Computed values

Task: estimate the r²SCAN+rVV10 result for a hexagonal wurtzite Al0.67Sc0.33N(0001) slab between the Ti-terminated (111) surfaces of two TiN electrodes shorted together (8 cation planes thick, ordered alloy with zigzag chains of the rarer cation, rock-salt TiN strained to fit the film, abrupt single-domain model, with 1 N removed and 1 O added for each outermost cation at its top interface, polarized away from the top interface, planes counted from the interface that the polarization points away from) (remark: not checked against measurements; the electrode is strained by up to 5.6%).
Answer: out-of-plane polar cation-anion offset in cation plane 2 0.54 Å, out-of-plane polar cation-anion offset in cation plane 3 0.53 Å, out-of-plane polar cation-anion offset in cation plane 4 0.53 Å, out-of-plane polar cation-anion offset in cation plane 5 0.53 Å, out-of-plane polar cation-anion offset in cation plane 6 0.53 Å and out-of-plane polar cation-anion offset in cation plane 7 0.52 Å

Task: estimate the r²SCAN+rVV10 result for a shorted capacitor of polar (Pca21) Hf0.5Zr0.5O2 (001) between Zr-ended ZrB2(0001) electrodes (8 cation planes thick, ordered alloy, AlB2-type ZrB2 strained to fit the film, abrupt single-domain model, polarization counted from cubic fluorite, polarized from bottom to top, with one O moved from the film's outermost layer into the electrode at the bottom interface, one per 79 Å², neutral cell, planes counted from the interface that the polarization points away from) (remark: not checked against measurements; the film became distorted at an interface).
Answer: out-of-plane polar cation-anion offset in cation plane 2 0.24 Å, out-of-plane polar cation-anion offset in cation plane 3 0.26 Å, out-of-plane polar cation-anion offset in cation plane 4 0.26 Å, out-of-plane polar cation-anion offset in cation plane 5 0.26 Å, out-of-plane polar cation-anion offset in cation plane 6 0.26 Å and out-of-plane polar cation-anion offset in cation plane 7 0.17 Å